{"formula": "Nb4CoP", "sg": "P4/mcc", "case": "at the r2SCAN equilibrium geometry", "xc": "r2SCAN + spin-orbit coupling", "ballistic conductance per unit area across the (001) plane [×10¹⁵ S/m²]": 0.362, "ballistic conductance per unit area across the (100) plane [×10¹⁵ S/m²]": 0.320, "ballistic conductance per unit area across the (110) plane [×10¹⁵ S/m²]": 0.331, "ballistic conductance per unit area across the (101) plane [×10¹⁵ S/m²]": 0.358, "ballistic conductance per unit area across the (111) plane [×10¹⁵ S/m²]": 0.355}
{"formula": "zirconium disilicide", "sg": "Cmcm", "case": "relaxed using the r2SCAN functional, c the shortest axis and b the longest", "xc": "r2SCAN + spin-orbit coupling", "ballistic conductance per unit area across the (111) plane [×10¹⁵ S/m²]": 0.340}
{"formula": "La3Pt3Bi4", "sg": "I-43d", "case": "at the r2SCAN equilibrium geometry", "xc": "r2SCAN + spin-orbit coupling", "remark": "without dispersion, so weakly bound layers or chains may lie too far apart", "ballistic conductance per unit area across the (001) plane [×10¹⁵ S/m²]": 0.136, "ballistic conductance per unit area across the (110) plane [×10¹⁵ S/m²]": 0.134, "ballistic conductance per unit area across the (111) plane [×10¹⁵ S/m²]": 0.137}
{"formula": "Cr3Si-type Mo3Al", "xc": "HSE06", "remark": "not checked against measurements", "ballistic conductance per unit area across the (001) plane [×10¹⁵ S/m²]": 0.574, "ballistic conductance per unit area across the (110) plane [×10¹⁵ S/m²]": 0.498, "ballistic conductance per unit area across the (111) plane [×10¹⁵ S/m²]": 0.513, "orientation-averaged ballistic conductance per unit area [×10¹⁵ S/m²]": 0.528}
{"formula": "LaNi2Sn2", "sg": "P4/nmm", "case": "at the r2SCAN equilibrium geometry", "xc": "r2SCAN", "ballistic conductance per unit area across the (001) plane [×10¹⁵ S/m²]": 0.435, "ballistic conductance per unit area across the (100) plane [×10¹⁵ S/m²]": 0.598, "ballistic conductance per unit area across the (110) plane [×10¹⁵ S/m²]": 0.611, "ballistic conductance per unit area across the (101) plane [×10¹⁵ S/m²]": 0.593, "ballistic conductance per unit area across the (111) plane [×10¹⁵ S/m²]": 0.603}
{"formula": "CaIr2B2", "sg": "Fddd", "case": "r2SCAN structure, axes a < b < c", "xc": "r2SCAN", "ballistic conductance per unit area across the (001) plane [×10¹⁵ S/m²]": 0.128, "ballistic conductance per unit area across the (100) plane [×10¹⁵ S/m²]": 0.157, "ballistic conductance per unit area across the (010) plane [×10¹⁵ S/m²]": 0.233, "ballistic conductance per unit area across the (110) plane [×10¹⁵ S/m²]": 0.184, "ballistic conductance per unit area across the (101) plane [×10¹⁵ S/m²]": 0.167, "ballistic conductance per unit area across the (011) plane [×10¹⁵ S/m²]": 0.203}
{"formula": "Hf3Sb", "sg": "I-4", "case": "at the r2SCAN equilibrium geometry", "xc": "r2SCAN + spin-orbit coupling", "ballistic conductance per unit area across the (001) plane [×10¹⁵ S/m²]": 0.206, "ballistic conductance per unit area across the (100) plane [×10¹⁵ S/m²]": 0.130, "ballistic conductance per unit area across the (110) plane [×10¹⁵ S/m²]": 0.134, "ballistic conductance per unit area across the (101) plane [×10¹⁵ S/m²]": 0.197, "ballistic conductance per unit area across the (111) plane [×10¹⁵ S/m²]": 0.191}
{"formula": "BaPtP", "sg": "P2_13", "case": "at the r2SCAN equilibrium geometry", "xc": "r2SCAN", "ballistic conductance per unit area across the (001) plane [×10¹⁵ S/m²]": 0.136, "ballistic conductance per unit area across the (110) plane [×10¹⁵ S/m²]": 0.138, "ballistic conductance per unit area across the (111) plane [×10¹⁵ S/m²]": 0.139}
{"formula": "Fe2P-type Pt2Ge", "case": "at the r2SCAN equilibrium geometry", "xc": "r2SCAN + spin-orbit coupling", "ballistic conductance per unit area across the (0001) plane [×10¹⁵ S/m²]": 0.440, "ballistic conductance per unit area across the (10-10) plane [×10¹⁵ S/m²]": 0.291, "ballistic conductance per unit area across the (11-20) plane [×10¹⁵ S/m²]": 0.298, "ballistic conductance per unit area across the (10-11) plane [×10¹⁵ S/m²]": 0.398}
{"formula": "Os2Al3", "sg": "I4/mmm", "case": "r2SCAN structure", "xc": "r2SCAN", "ballistic conductance per unit area across the (001) plane [×10¹⁵ S/m²]": 0.231, "ballistic conductance per unit area across the (100) plane [×10¹⁵ S/m²]": 0.535, "ballistic conductance per unit area across the (110) plane [×10¹⁵ S/m²]": 0.561, "ballistic conductance per unit area across the (101) plane [×10¹⁵ S/m²]": 0.526, "ballistic conductance per unit area across the (111) plane [×10¹⁵ S/m²]": 0.557}
{"formula": "YCuSi", "sg": "P6_3/mmc", "case": "at the r2SCAN equilibrium geometry", "xc": "r2SCAN", "ballistic conductance per unit area across the (0001) plane [×10¹⁵ S/m²]": 0.239, "ballistic conductance per unit area across the (10-10) plane [×10¹⁵ S/m²]": 0.294, "ballistic conductance per unit area across the (11-20) plane [×10¹⁵ S/m²]": 0.297, "ballistic conductance per unit area across the (10-11) plane [×10¹⁵ S/m²]": 0.286}
{"formula": "LiIrB", "sg": "Fddd", "case": "structure optimized with r2SCAN, axes chosen so that c > b > a", "xc": "HSE06", "ballistic conductance per unit area across the (001) plane [×10¹⁵ S/m²]": 0.0775, "ballistic conductance per unit area across the (100) plane [×10¹⁵ S/m²]": 0.110, "ballistic conductance per unit area across the (010) plane [×10¹⁵ S/m²]": 0.133, "ballistic conductance per unit area across the (110) plane [×10¹⁵ S/m²]": 0.123, "ballistic conductance per unit area across the (101) plane [×10¹⁵ S/m²]": 0.112, "ballistic conductance per unit area across the (011) plane [×10¹⁵ S/m²]": 0.120}
{"formula": "inverse perovskite Sc3InC", "case": "at the r2SCAN equilibrium geometry", "xc": "r2SCAN", "remark": "its Fermi surface is small, so slight doping could change this greatly", "ballistic conductance per unit area across the (001) plane [×10¹⁵ S/m²]": 0.0347, "ballistic conductance per unit area across the (110) plane [×10¹⁵ S/m²]": 0.0314, "ballistic conductance per unit area across the (111) plane [×10¹⁵ S/m²]": 0.0321}
{"formula": "BaPdSb2", "sg": "Cmcm", "case": "r2SCAN-optimized geometry with lattice parameters a < c < b", "xc": "HSE06", "remark": "without dispersion, so weakly bound layers or chains may lie too far apart", "ballistic conductance per unit area across the (001) plane [×10¹⁵ S/m²]": 0.316, "ballistic conductance per unit area across the (100) plane [×10¹⁵ S/m²]": 0.252, "ballistic conductance per unit area across the (010) plane [×10¹⁵ S/m²]": 0.135, "ballistic conductance per unit area across the (110) plane [×10¹⁵ S/m²]": 0.247, "ballistic conductance per unit area across the (101) plane [×10¹⁵ S/m²]": 0.301, "ballistic conductance per unit area across the (011) plane [×10¹⁵ S/m²]": 0.310}
{"formula": "Zr5GeSb3", "sg": "P6_3/mcm", "case": "at the r2SCAN equilibrium geometry", "xc": "r2SCAN", "ballistic conductance per unit area across the (0001) plane [×10¹⁵ S/m²]": 0.367, "ballistic conductance per unit area across the (10-10) plane [×10¹⁵ S/m²]": 0.258, "ballistic conductance per unit area across the (11-20) plane [×10¹⁵ S/m²]": 0.260, "ballistic conductance per unit area across the (10-11) plane [×10¹⁵ S/m²]": 0.331}
{"formula": "Ag5Pb2O6", "sg": "P-31m", "case": "at the r2SCAN equilibrium geometry", "xc": "LAK", "ballistic conductance per unit area across the (0001) plane [×10¹⁵ S/m²]": 0.123, "ballistic conductance per unit area across the (10-10) plane [×10¹⁵ S/m²]": 0.170, "ballistic conductance per unit area across the (11-20) plane [×10¹⁵ S/m²]": 0.169, "ballistic conductance per unit area across the (10-11) plane [×10¹⁵ S/m²]": 0.145}
{"formula": "LaAl4", "sg": "I4/mmm", "case": "at the r2SCAN equilibrium geometry", "xc": "r2SCAN", "ballistic conductance per unit area across the (001) plane [×10¹⁵ S/m²]": 0.639, "ballistic conductance per unit area across the (100) plane [×10¹⁵ S/m²]": 0.523, "ballistic conductance per unit area across the (110) plane [×10¹⁵ S/m²]": 0.530, "ballistic conductance per unit area across the (101) plane [×10¹⁵ S/m²]": 0.533, "ballistic conductance per unit area across the (111) plane [×10¹⁵ S/m²]": 0.534}
{"formula": "Li2Rh3B2", "sg": "Pbam", "case": "relaxed using the r2SCAN functional, c the shortest axis and b the longest", "xc": "HSE06", "ballistic conductance per unit area across the (001) plane [×10¹⁵ S/m²]": 0.385, "ballistic conductance per unit area across the (100) plane [×10¹⁵ S/m²]": 0.298, "ballistic conductance per unit area across the (010) plane [×10¹⁵ S/m²]": 0.259, "ballistic conductance per unit area across the (110) plane [×10¹⁵ S/m²]": 0.287, "ballistic conductance per unit area across the (101) plane [×10¹⁵ S/m²]": 0.362, "ballistic conductance per unit area across the (011) plane [×10¹⁵ S/m²]": 0.372}
{"formula": "Heusler LiAg2In", "sg": "Fm-3m", "xc": "RPBE", "remark": "not checked against measurements", "ballistic conductance per unit area across the (001) plane [×10¹⁵ S/m²]": 0.752, "ballistic conductance per unit area across the (110) plane [×10¹⁵ S/m²]": 0.726, "ballistic conductance per unit area across the (111) plane [×10¹⁵ S/m²]": 0.752, "orientation-averaged ballistic conductance per unit area [×10¹⁵ S/m²]": 0.742}
{"formula": "Al2NiSc", "sg": "Cmcm", "xc": "r2SCAN + spin-orbit coupling", "remark": "not checked against measurements", "ballistic conductance per unit area across the (111) plane [×10¹⁵ S/m²]": 0.521, "orientation-averaged ballistic conductance per unit area [×10¹⁵ S/m²]": 0.471}
{"formula": "Ca5Pt3", "sg": "I4/mcm", "case": "at the r2SCAN equilibrium geometry", "xc": "PBEsol", "ballistic conductance per unit area across the (001) plane [×10¹⁵ S/m²]": 0.252, "ballistic conductance per unit area across the (100) plane [×10¹⁵ S/m²]": 0.205, "ballistic conductance per unit area across the (110) plane [×10¹⁵ S/m²]": 0.207, "ballistic conductance per unit area across the (101) plane [×10¹⁵ S/m²]": 0.239, "ballistic conductance per unit area across the (111) plane [×10¹⁵ S/m²]": 0.231}
{"formula": "Nb4V2Si5", "sg": "Ibam", "case": "r2SCAN structure, axes c < a < b", "xc": "HSE06", "ballistic conductance per unit area across the (111) plane [×10¹⁵ S/m²]": 0.424}
{"formula": "hexagonal vanadium disilicide", "xc": "RPBE", "remark": "not checked against measurements", "ballistic conductance per unit area across the (0001) plane [×10¹⁵ S/m²]": 0.415, "ballistic conductance per unit area across the (10-10) plane [×10¹⁵ S/m²]": 0.409, "ballistic conductance per unit area across the (11-20) plane [×10¹⁵ S/m²]": 0.416, "ballistic conductance per unit area across the (10-11) plane [×10¹⁵ S/m²]": 0.442, "orientation-averaged ballistic conductance per unit area [×10¹⁵ S/m²]": 0.434}
{"formula": "copper(II) selenide", "sg": "Cmcm", "case": "structure optimized with r2SCAN, axes chosen so that c > b > a", "xc": "LAK", "ballistic conductance per unit area across the (001) plane [×10¹⁵ S/m²]": 0.129, "ballistic conductance per unit area across the (100) plane [×10¹⁵ S/m²]": 0.398, "ballistic conductance per unit area across the (010) plane [×10¹⁵ S/m²]": 0.368, "ballistic conductance per unit area across the (110) plane [×10¹⁵ S/m²]": 0.383, "ballistic conductance per unit area across the (101) plane [×10¹⁵ S/m²]": 0.389, "ballistic conductance per unit area across the (011) plane [×10¹⁵ S/m²]": 0.343}
{"formula": "Heusler MgNi2In", "sg": "Fm-3m", "xc": "HSE06", "remark": "not checked against measurements; this method has a lower state, which isn't used", "ballistic conductance per unit area across the (001) plane [×10¹⁵ S/m²]": 0.961, "ballistic conductance per unit area across the (110) plane [×10¹⁵ S/m²]": 0.979, "ballistic conductance per unit area across the (111) plane [×10¹⁵ S/m²]": 1.02, "orientation-averaged ballistic conductance per unit area [×10¹⁵ S/m²]": 0.987}
{"formula": "YZnGa", "sg": "P6_3/mmc", "case": "at the r2SCAN equilibrium geometry", "xc": "r2SCAN + spin-orbit coupling", "ballistic conductance per unit area across the (0001) plane [×10¹⁵ S/m²]": 0.253, "ballistic conductance per unit area across the (10-10) plane [×10¹⁵ S/m²]": 0.382, "ballistic conductance per unit area across the (11-20) plane [×10¹⁵ S/m²]": 0.393, "ballistic conductance per unit area across the (10-11) plane [×10¹⁵ S/m²]": 0.387}
{"formula": "gamma-TiCu", "case": "at the r2SCAN equilibrium geometry", "xc": "HSE06", "ballistic conductance per unit area across the (001) plane [×10¹⁵ S/m²]": 0.404, "ballistic conductance per unit area across the (100) plane [×10¹⁵ S/m²]": 0.683, "ballistic conductance per unit area across the (110) plane [×10¹⁵ S/m²]": 0.643, "ballistic conductance per unit area across the (101) plane [×10¹⁵ S/m²]": 0.645, "ballistic conductance per unit area across the (111) plane [×10¹⁵ S/m²]": 0.623}
{"formula": "Sc6Pb5", "sg": "Ibam", "case": "relaxed using the r2SCAN functional, c the shortest axis and b the longest", "xc": "HSE06", "ballistic conductance per unit area across the (001) plane [×10¹⁵ S/m²]": 0.161, "ballistic conductance per unit area across the (100) plane [×10¹⁵ S/m²]": 0.164, "ballistic conductance per unit area across the (010) plane [×10¹⁵ S/m²]": 0.159, "ballistic conductance per unit area across the (110) plane [×10¹⁵ S/m²]": 0.169, "ballistic conductance per unit area across the (101) plane [×10¹⁵ S/m²]": 0.168, "ballistic conductance per unit area across the (011) plane [×10¹⁵ S/m²]": 0.168}
{"formula": "Rh4Pb5", "sg": "Fmmm", "case": "r2SCAN structure, axes a < b < c", "xc": "PBEsol", "ballistic conductance per unit area across the (001) plane [×10¹⁵ S/m²]": 0.344, "ballistic conductance per unit area across the (100) plane [×10¹⁵ S/m²]": 0.244, "ballistic conductance per unit area across the (010) plane [×10¹⁵ S/m²]": 0.224, "ballistic conductance per unit area across the (110) plane [×10¹⁵ S/m²]": 0.247, "ballistic conductance per unit area across the (101) plane [×10¹⁵ S/m²]": 0.250, "ballistic conductance per unit area across the (011) plane [×10¹⁵ S/m²]": 0.253}
{"formula": "tetragonal trinickel phosphide", "case": "at the r2SCAN equilibrium geometry", "xc": "r2SCAN", "ballistic conductance per unit area across the (001) plane [×10¹⁵ S/m²]": 0.601, "ballistic conductance per unit area across the (100) plane [×10¹⁵ S/m²]": 0.346, "ballistic conductance per unit area across the (110) plane [×10¹⁵ S/m²]": 0.343, "ballistic conductance per unit area across the (101) plane [×10¹⁵ S/m²]": 0.570, "ballistic conductance per unit area across the (111) plane [×10¹⁵ S/m²]": 0.543}
{"formula": "Ni5Ga3", "sg": "Cmmm", "case": "relaxed using the r2SCAN functional, c the shortest axis and b the longest", "xc": "r2SCAN", "ballistic conductance per unit area across the (001) plane [×10¹⁵ S/m²]": 0.589, "ballistic conductance per unit area across the (100) plane [×10¹⁵ S/m²]": 0.646, "ballistic conductance per unit area across the (010) plane [×10¹⁵ S/m²]": 0.484, "ballistic conductance per unit area across the (110) plane [×10¹⁵ S/m²]": 0.571, "ballistic conductance per unit area across the (101) plane [×10¹⁵ S/m²]": 0.594, "ballistic conductance per unit area across the (011) plane [×10¹⁵ S/m²]": 0.580}
{"formula": "HfGeTe", "sg": "P4/nmm", "case": "r2SCAN structure", "xc": "LAK", "ballistic conductance per unit area across the (001) plane [×10¹⁵ S/m²]": 0.0593, "ballistic conductance per unit area across the (100) plane [×10¹⁵ S/m²]": 0.320, "ballistic conductance per unit area across the (110) plane [×10¹⁵ S/m²]": 0.296, "ballistic conductance per unit area across the (101) plane [×10¹⁵ S/m²]": 0.302, "ballistic conductance per unit area across the (111) plane [×10¹⁵ S/m²]": 0.287}